single Ir adatom on 2 ML pseudomorphic Rh/Ir(111)
functional: transition-state theory on r2SCAN+rVV10 with PBEsol's prefactor
remark: not checked against measurements; the program warned about an electronic state; functionals disagree on its spin; the slab's magnetism may be an artefact; the added element's arrangement is assumed
jump rate per path along the easiest diffusion direction at 25 °C: 3.3e+07 s⁻¹
jump rate per path along the easiest diffusion direction at 100 °C: 3.2e+08 s⁻¹
jump rate per path along the easiest diffusion direction at 250 °C: 4.2e+09 s⁻¹
jump rate per path along the easiest diffusion direction at 400 °C: 1.8e+10 s⁻¹

the reaction AlH(CH3)I* → Al(CH3)I* + H* on Al-terminated θ-CuAl2(001)
functional: r2SCAN+rVV10//rev-vdW-DF2
remark: the same calculation in rev-vdW-DF2 missed its lab check
forward activation barrier from the adsorbed reactant: 0.56 eV
apparent activation barrier, referenced to the gas-phase reactant: -1.51 eV

a-Al2O3 (F coverage: 7.2 nm⁻²), reaction MoF6 → MoF5* + F*, 1.11 nm² supercell, gas pressure 10 Pa
functional: transition-state theory on HSE06-D3(BJ)//r2SCAN+rVV10
remark: r2SCAN+rVV10 missed its lab check on sticking probabilities; a lower, reacted state exists; one patch of a glass that a learned potential made; the slab has a lower form
log10(k_−1/s⁻¹) for the reverse step at 250 °C: 10.8

α-cristobalite SiO2(101) with a surface Si-H density of 4.9 nm⁻², reaction Si-H* + aniline → Si-NHPh* + H2, 1.63 nm² periodic slab model
functional: ωB97M-V//r2SCAN+rVV10
remark: not checked against measurements
ΔEr for forming the adsorbed products from the non-interacting reactants: -0.85 eV
energy of the separated products relative to the separated reactants: -0.78 eV
byproduct desorption energy, E_des: 0.06 eV

N(CH3)2 adsorbed on Al/Sc-terminated Al3Sc(111), periodic surface cell of 1.16 square nanometres
functional: rev-vdW-DF2
Φ(θ = 3.4 nm⁻²): 3.24 eV
average Bader charge per adsorbate at a coverage of 3.4 nm⁻²: -0.88 e
Φ(θ = 4.3 nm⁻²): 3.33 eV
average Bader charge per adsorbate at a coverage of 4.3 nm⁻²: -0.80 e
Φ(θ = 5.2 nm⁻²): 3.38 eV
average Bader charge per adsorbate at a coverage of 5.2 nm⁻²: -0.75 e

one Sn atom on free-standing 1L 1H-MoS2 with a 21.8°-misoriented 5-7 tilt boundary with Mo-Mo bonds, adsorption configuration, supercell of 120 atoms excluding the adatom
functional: HSE06+rVV10 on r2SCAN+rVV10 geometries
remark: the cell has a second, opposite boundary
HOMO energy referenced to vacuum at the atom-bearing face: -5.65 eV
LUMO energy relative to the vacuum level on the atom's side: -4.95 eV

the reaction CCHCHCHCCHCHC* → CCHCHCHC* + CHCHC* on Rh(111) precovered with 3.0 I per nm², 1.01 nm² cell
functional: RPBE//rev-vdW-DF2
forward activation barrier from the adsorbed reactant: 0.96 eV
reverse activation barrier from the separately adsorbed products: 1.68 eV
coverage-induced shift of the transition-state energy from its clean-surface value, both relative to the gas phase: 0.87 eV

manganese substituted for silicon at the (110) twin boundary in MnP-structured NiSi, one Si atom replaced by solute per 0.68 nm² of GB, 1.0 Å from the boundary plane
functional: DFT-r2SCAN
remark: not checked against measurements
solute segregation energy, referenced to a substitutional site in bulk NiSi (negative values favour segregation): 0.03 eV